DFT results

TaPt₂S₃Se₃ (space group Cm), two-dimensional crystal, 1 layer thick / HSE06+D3(BJ) / density of states within about 0.2 eV of the Fermi level: 0.288 states/eV per atom